{"formula": "In3Ga4AlAs8", "sg": "Pm", "xc": "DFT-HSE06", "volume [Å³ per atom]": 24.9}
{"formula": "Y₂GaGe₂", "sg": "C2/m", "xc": "DFT-PBEsol", "volume [Å³ per atom]": 20.8}
{"formula": "Sr₄SnO₆", "sg": "R3̄c", "xc": "MS2", "volume [Å³ per atom]": 15.5}
{"formula": "Pt₅Ag", "sg": "P4/mmm", "xc": "DFT-r2SCAN", "volume [Å³ per atom]": 15.6}
{"formula": "Ir3Co4", "sg": "R-3m", "xc": "DFT-r2SCAN", "volume [Å³ per atom]": 12.6}
{"formula": "Lu₄Sc₂IrO₁₂", "sg": "P1", "xc": "DFT-HSE06", "volume [Å³ per atom]": 12.3}
{"formula": "MgZrO₃", "sg": "I4/mcm", "xc": "DFT-PBEsol", "volume [Å³ per atom]": 12.4}
{"formula": "Ni₆In₂N", "sg": "Fm3̄m", "xc": "vdW-DF3-opt1", "volume [Å³ per atom]": 11.8}
{"formula": "YZr₃Cu₂", "sg": "P4mm", "xc": "PET-OMat-S (machine-learned potential)", "volume [Å³ per atom]": 20.5}
{"formula": "WCr₃", "sg": "Fm3̄m", "xc": "PET-OMat-S (machine-learned potential)", "volume [Å³ per atom]": 12.8}
{"formula": "Ag7AuAlGeSb", "sg": "Cm", "xc": "DFT-HSE06", "volume [Å³ per atom]": 18.1}
{"formula": "Sr₃LiPd₃", "sg": "Cmcm", "xc": "DFT-r2SCAN", "volume [Å³ per atom]": 25.4}